Simulation summary

When Tl2Mn3Se4 in Fmmm is calculated with GGA-PBEsol (remark: not the ground state), the highest spin magnetic moment among all atomic sites is 2.929 Bohr magnetons.